First-principles data

| Compound | System | Functional | Remark | Reduction of the lattice thermal conductivity at 300 K [%] | Added thermal resistivity at 300 K [m K/kW] |
|---|---|---|---|---|---|
| zinc blende silicon carbide | Te-on-C substitution, q = +1, 1 unpaired spin, defect density 1e20 cm⁻³, without phonon-carrier scattering | r²SCAN + T-matrix and Boltzmann transport | this method missed its lab check on dopants that give free carriers; the defect's scattering is probably a little low; leaves out scattering by the defect's spin or reorientation; may not be converged in the phonon mesh | 64 | 3.5 |